Computed values

compound; symmetry; method; remark; result
CdMn₄O₅; I4/m; r²SCAN+U; -; "volumetric mass density 6.00 g/cm³; ΔE vs. competing phases 19 meV atom⁻¹"
SiH3I; P21/c; r²SCAN+D4; -; E_f -0.13 eV/atom
ScAuGa; P-62m; r2SCAN meta-GGA; -; atomic volume 18.2 Å³ per atom
Sr₂GaSbO₆; P2₁/c; DFT (PBE); -; atomic volume 12.7 Å³ per atom
LiSrVO4; P21/c; the Bethe-Salpeter equation (on r²SCAN's bands); -; "BSE binding energy of the lowest singlet exciton 2.455 eV; E(first bright exciton) − E(S1) 466 meV; energy difference ΔE between the first non-dark singlet state and the lowest singlet state 8 meV; ΔEST 367.1 meV"
Gd₂Os₃Ir₆B₆; P6/mmm; r2SCAN meta-GGA; the magnetic order is undecided; "maximum local magnetic moment 7.06 μB; saturation magnetisation μ_0M_s 0.64 T; magnitude of the spin polarization at the Fermi level 19 %; energy of the lowest non-ferromagnetic order relative to the ferromagnetic state 0.0 meV per magnetic atom"
K₂Pd₃S₄; Fmmm; r²SCAN+rVV10; -; atomic volume 22.8 Å³ per atom
Rb₂NiF₅; P4/mmm; HSE06 hybrid DFT; -; magnetic moment per atom 0.00 μB/atom